Simulation summary

Neutral interstitial S in InS (P-6m2) (32 atoms per supercell) was studied in PBEsol+D3(BJ), where its computed widest gap in the density of states around E_F equals 0.545 eV and its computed gap between the highest occupied and lowest unoccupied levels equals 0.545 eV. In experiments on undoped InS (orthorhombic, Pnnm), the band gap is 1.9 eV.
Substitutional Zn on the Ga site (site 1 of 2) in ordered Ga0.5Al0.5As (C2) (Zn doping level: 16.7%) was studied in r2SCAN, where its computed widest gap in the density of states around E_F equals 1.372 eV and its computed gap between the highest occupied and lowest unoccupied levels equals 0.000 eV.
P substituting for N (site 5 of 6) in InGa4AlN6 (P3m1) (1 in 24) was studied in PBE0@PBE, where its computed widest gap in the density of states around E_F equals 2.438 eV and its computed gap between the highest occupied and lowest unoccupied levels equals 2.438 eV.
Within PBE, Ga6Al12P3Si2As13 (P31m) (close pair) (remark: doubtful) is found to have a computed widest gap in the density of states around E_F of 0.434 eV.